DFT results

When Y2B (R-3m) is calculated with LDA, the in-plane ρ_0 × λ (⊥ c) is 9.370 10⁻¹⁶ Ω m² and the ρλ product along [001] is 16.29 10⁻¹⁶ Ω m².